rhombohedral NaSrSeCl (space group R3m) was studied in DD-r2SCANH, where its computed band gap equals 4.75 eV.

Au4BC (space group P4/mmm) was studied in r²SCAN, where its frequency of the lowest Γ-point optical mode (negative values denote imaginary frequencies) equals -216.7 cm⁻¹.